{"formula": "CH₂CH–H bond-breaking step C₂H₄* → CH₂CH* + H* on Al-terminated D023-ZrAl₃(110)", "xc": "r2SCAN+rVV10//rev-vdW-DF2", "remark": "the same calculation in rev-vdW-DF2 missed its lab check", "activation energy from the adsorbed reactant [eV]": 1.25, "ETS − E(gas-phase reactant) [eV]": 0.18}
{"formula": "the reaction MoH2(EtCp)2* → MoH(EtCp)2* + H* on Mo(110)", "xc": "RPBE//rev-vdW-DF2", "remark": "an adsorbate's ring lies on the surface, and has nearly left its metal; it probably has a faster way to split", "activation energy from the adsorbed reactant [eV]": 0.21}
{"formula": "the reaction CO* → C* + O* on Al/Cu-terminated η2-CuAl(001) (axes b < c < a)", "xc": "optB88-vdW//rev-vdW-DF2", "remark": "the same calculation in rev-vdW-DF2 missed its lab check; the surface itself rearranges", "activation energy from the adsorbed reactant [eV]": 0.79, "ETS − E(gas-phase reactant) [eV]": -0.01}
{"formula": "reaction Mo(NH3)Cp2* → Mo(NH2)Cp2* + H* on Mo/N-terminated β-Mo2N(001)", "xc": "rev-vdW-DF2", "remark": "this method missed its lab check; an adsorbate's ring lies on the surface, and has nearly left its metal", "activation energy from the adsorbed reactant [eV]": 0.72}
{"formula": "the reaction Rh(Me-amd)(CO)2* → Rh(Me-amd)(CO)* + CO* on Rh(111) precovered with 15.9 Zn per nm²", "case": "1.57 nm² cell, Me-amd: N,N'-dimethylacetamidinate", "xc": "optB88-vdW//rev-vdW-DF2", "remark": "the same calculation in rev-vdW-DF2 missed its lab check on clean surfaces' barriers; the barrier may be too high, as the path starts above the reactants' lowest state", "activation energy from the adsorbed reactant [eV]": 0.90, "ETS − E(gas-phase reactant) [eV]": -0.55, "difference in gas-referenced transition-state energy between the covered and clean surfaces (covered − clean) [eV]": 2.75}
{"formula": "reaction Ti(N(CH3)2)2Cl2* → Ti(CH3NCH2)(N(CH3)2)Cl2* + H* on Al-terminated Al3Ti(110) precovered with 2.9 N(CH3)2 per nm²", "case": "1.4 nm² cell", "xc": "rev-vdW-DF2", "remark": "this method missed its lab check on clean surfaces' barriers; the layer rearranges into a higher form than its reference, and a lower one may exist; the program warned about an electronic state", "activation energy from the adsorbed reactant [eV]": 1.37}
{"formula": "Hf(NH₂)I₃* dissociation into HfI₃* and NH₂* on the Hf/N-terminated HfN(100) surface", "xc": "RPBE//rev-vdW-DF2", "activation energy from the adsorbed reactant [eV]": 1.43}
{"formula": "the reaction C6H6* → CHCHCHCHCHCH* on Ir(100)", "xc": "r2SCAN+rVV10//rev-vdW-DF2", "remark": "the same calculation in rev-vdW-DF2 missed its lab check", "activation energy from the adsorbed reactant [eV]": 1.52, "ETS − E(gas-phase reactant) [eV]": -2.06}
{"formula": "reaction SiH₄* → SiH₃* + H* on Si-terminated tetragonal WSi₂(112) precovered with 4.0 N(CH₃)₂ per nm²", "case": "1.24 nm² cell", "xc": "optB88-vdW//rev-vdW-DF2", "remark": "the same calculation in rev-vdW-DF2 missed its lab check on clean surfaces' barriers", "activation energy from the adsorbed reactant [eV]": 0.83, "activation barrier for the back reaction starting from separately adsorbed products [eV]": 1.47, "ETS − E(gas-phase reactant) [eV]": 0.51}
{"formula": "Si₃H₈(ad) → SiH₃SiHSiH₃(ad) + H(ad) on Co/Si-terminated CoSi(100) precovered with 13.7 × 10¹⁴ Si atoms/cm²", "case": "1.17 nm² cell", "xc": "r2SCAN+rVV10//rev-vdW-DF2", "remark": "the same calculation in rev-vdW-DF2 missed its lab check on clean surfaces' barriers; the slab's lower magnetic state isn't used", "activation energy from the adsorbed reactant [eV]": 0.45, "activation barrier for the back reaction starting from separately adsorbed products [eV]": 1.61, "ETS − E(gas-phase reactant) [eV]": -0.11}
{"formula": "H-H bond scission in adsorbed H₂ to give 2 H* on Ru(101̄5) precovered by 14.8 H nm⁻²", "case": "1.35 nm² cell", "xc": "r2SCAN+rVV10//rev-vdW-DF2", "remark": "the same calculation in rev-vdW-DF2 missed its lab check on clean surfaces' barriers; an adsorbed state may be short-lived; it may split as it lands; the layer has a lower arrangement that the search missed", "activation energy from the adsorbed reactant [eV]": 0.07}
{"formula": "reaction Ru(Me-amd)2(CO)2* → Ru(CH3NC(CH3)NCH2)(Me-amd)(CO)2* + H* on Al-terminated RuAl(100) precovered with 13.6 H per nm²", "case": "1.61 nm² cell, Me-amd: N,N'-dimethylacetamidinate", "xc": "rev-vdW-DF2", "remark": "this method missed its lab check on clean surfaces' barriers", "activation energy from the adsorbed reactant [eV]": 0.97, "ETS − E(gas-phase reactant) [eV]": -2.56}
{"formula": "reaction Mo((CH3)3CN)2(N(CH3)2)2* → Mo((CH3)3CN)(N(CH3)2)2* + (CH3)3CN* on Si-terminated tetragonal MoSi2(112) precovered with 3.6 I per nm²", "case": "1.65 nm² cell", "xc": "rev-vdW-DF2", "remark": "this method missed its lab check on clean surfaces' barriers; the surface itself rearranges", "activation energy from the adsorbed reactant [eV]": 2.29, "ETS − E(gas-phase reactant) [eV]": -0.35}
{"formula": "surface reaction MoOCl₄(a) → MoCl₄(a) + O(a) on the Si termination of Mo₃Si(110) in the presence of 8.9 preadsorbed Si atoms per nm²", "case": "1.35 nm² cell", "xc": "RPBE//rev-vdW-DF2", "remark": "an adsorbed state may be short-lived; it may split as it lands; the surface itself rearranges; only an estimate, as no saddle converged", "activation energy from the adsorbed reactant [eV]": 0.89}
{"formula": "the reaction Ni(tmeda)Cl2* → Ni(CH3N(CH3)CH2CHN(CH3)CH3)Cl2* + H* on Ni/Si-terminated NiSi(010) (axes b < a < c)", "case": "tmeda: tetramethylethylenediamine", "xc": "optB88-vdW//rev-vdW-DF2", "remark": "the same calculation in rev-vdW-DF2 missed its lab check; the surface itself rearranges; the path may rise further; a lower path, on which other bonds change too, may exist; it probably has a faster way to split; only an estimate, as no saddle converged; further bonds break past the saddle", "activation energy from the adsorbed reactant [eV]": 1.48, "ETS − E(gas-phase reactant) [eV]": -1.56}
{"formula": "reaction Al(hfac)(CH3)* → Al(CH3)* + hfac* on Al/Cu-terminated θ-CuAl2(101)", "case": "hfac: hexafluoroacetylacetonate", "xc": "optB88-vdW//rev-vdW-DF2", "remark": "the same calculation in rev-vdW-DF2 missed its lab check; the saddle has no imaginary mode on a rigid slab", "activation energy from the adsorbed reactant [eV]": 1.41}
{"formula": "reaction SiH3Cl* → SiH2Cl* + H* on Si-terminated PtSi(011) (axes b < a < c) precovered with 4.4 PF3 per nm²", "case": "1.58 nm² cell", "xc": "rev-vdW-DF2", "remark": "this method missed its lab check on clean surfaces' barriers; the layer rearranges into a lower form than its reference; the layer has a lower arrangement that the search missed; counts from the reactant's rearranged layer; the search may have missed a lower arrangement of the layer", "activation energy from the adsorbed reactant [eV]": 0.12}
{"formula": "reaction CH4* → CH3* + H* on Si-terminated C54-TiSi2(111) precovered with 10.3 CH3 per nm²", "case": "1.36 nm² cell", "xc": "r2SCAN+rVV10//rev-vdW-DF2", "remark": "the same calculation in rev-vdW-DF2 missed its lab check on clean surfaces' barriers; the surface itself rearranges; the layer rearranges into a lower form than its reference; the layer has a lower arrangement that the search missed; the barrier may be too high, as the path starts above the reactants' lowest state; counts from the reactant's rearranged layer; the top may be too high, as its layer is in a higher form than the reactant's; may include a further rebuilding of the surface", "activation energy from the adsorbed reactant [eV]": 3.34}
{"formula": "reaction Ni(CO)4* → Ni(CO)3* + CO* on Ni-terminated δ-Ni2Si(100) (axes b < a < c) precovered with 13.4 Si per nm²", "case": "1.05 nm² cell", "xc": "rev-vdW-DF2", "remark": "this method missed its lab check on clean surfaces' barriers; the surface itself rearranges", "activation energy from the adsorbed reactant [eV]": 0.47}
{"formula": "the reaction Ru(CO)4* → Ru(CO)3* + CO* on Ru/Si-terminated CsCl-type RuSi(110) precovered with 16.5 Ru per nm²", "case": "0.97 nm² cell", "xc": "optB88-vdW//rev-vdW-DF2", "remark": "the same calculation in rev-vdW-DF2 missed its lab check on clean surfaces' barriers; the program warned about an electronic state; an adsorbed state may be short-lived; it may split as it lands; the top lies below the separated reactants or products", "activation energy from the adsorbed reactant [eV]": -0.03}
{"formula": "SiH₃N(CH₃)₂* → N(CH₃)₂* + SiH₃* on Cl-precovered, Si-terminated NbSi₂(101̄2) (9.1 Cl/nm²)", "case": "1.53 nm² cell", "xc": "RPBE//rev-vdW-DF2", "remark": "the surface itself rearranges; an adsorbed state may be short-lived; the layer has a lower arrangement that the search missed; the layer rearranges into a higher form than its reference, and a lower one may exist; the search may have missed a lower arrangement of the layer; may include a further rebuilding of the surface; the reactant is unbound in this method, so this means little", "activation energy from the adsorbed reactant [eV]": 2.11}
{"formula": "acac release from surface-bound AlH(acac) on Al-terminated Ni₂Al₃(101̄1), with both fragments remaining adsorbed", "case": "acac: acetylacetonate", "xc": "RPBE//rev-vdW-DF2", "activation energy from the adsorbed reactant [eV]": 1.08}
{"formula": "surface reaction SiH₂OCH(CH₃)₂_ads → SiHOCH(CH₃)₂_ads + H_ads on Ti₅Si₃(0001), Si/Ti termination", "xc": "RPBE//rev-vdW-DF2", "remark": "the program warned about an electronic state; the barrier may be too low, as DFT didn't follow the whole path", "activation energy from the adsorbed reactant [eV]": 0.75}
{"formula": "Al(CH₃)Cl* → AlCl* + CH₃* on Co(0001)", "xc": "rev-vdW-DF2", "remark": "this method missed its lab check", "activation energy from the adsorbed reactant [eV]": 0.38}
{"formula": "the reaction SiBr3CH3* → SiBr3* + CH3* on Si-terminated ZrSi2(021) (axes c < a < b)", "xc": "r2SCAN+rVV10//rev-vdW-DF2", "remark": "the same calculation in rev-vdW-DF2 missed its lab check; only an estimate, as no saddle converged; further bonds break past the saddle", "activation energy from the adsorbed reactant [eV]": 1.27, "ETS − E(gas-phase reactant) [eV]": 0.76}
{"formula": "elementary step SiCl₄* → SiCl₃* + Cl* on CoSi₂(111) (Si termination) with CO pre-adsorbed at 3.6 per nm²", "case": "1.12 nm² cell", "xc": "optB88-vdW//rev-vdW-DF2", "remark": "the same calculation in rev-vdW-DF2 missed its lab check on clean surfaces' barriers", "activation energy from the adsorbed reactant [eV]": 1.27, "ETS − E(gas-phase reactant) [eV]": 0.65, "difference in gas-referenced transition-state energy between the covered and clean surfaces (covered − clean) [eV]": 0.02}
{"formula": "elementary step AlI₃* → AlI₂* + I* on Al₃Ta(110) (Al termination) with CH₃O pre-adsorbed at 8.6 per nm²", "case": "1.4 nm² cell", "xc": "RPBE//rev-vdW-DF2", "remark": "an adsorbed state may be short-lived; the layer has a lower arrangement that the search missed; the surface itself rearranges; only an estimate, as no saddle converged; the reactant is unbound in this method, so this means little", "activation energy from the adsorbed reactant [eV]": 1.64}